First-principles data

tetragonal Pb3ZrTi2O9 (space group #123), at a pressure of 6 GPa
functional: PBEsol
calculated smallest valence-to-conduction band gap at the same k-point: 1.562 eV